DFT results

DFT-r2SCAN gives Cd on N's site in TaN (space group P-6m2) (rich limits set by the pure elements or spontaneous vacancies, ignoring other compounds) (remark: not checked against measurements; a structure wasn't relaxed in its final electronic state; may not be converged with the cell's size) a heat of solution of bulk cadmium at the Ta-rich limit of 11.38 eV and a heat of solution of bulk cadmium at the N-rich limit of 14.03 eV. RPBE on r2SCAN geometries predicts that Bi incorporated on the W sublattice in WN (space group Pm-3m) (rich limits set by the pure elements or spontaneous vacancies, ignoring other compounds) (remark: not checked against measurements) has a heat of solution of bulk bismuth at the W-rich limit of 6.21 eV and a heat of solution of bulk bismuth at the N-rich limit of 5.74 eV. PBEsol on r2SCAN geometries gives Pd incorporated on the Al sublattice in AuAl2 (space group Fm-3m) (remark: not checked against measurements) a Pd impurity formation energy, referenced to bulk Pd and bulk Al of 0.49 eV. optB86b-vdW on r2SCAN geometries gives interstitial Cr in Ti5Si3 (space group P63/mcm) (remark: not checked against measurements) a solution energy of Cr relative to bulk Cr of 2.28 eV.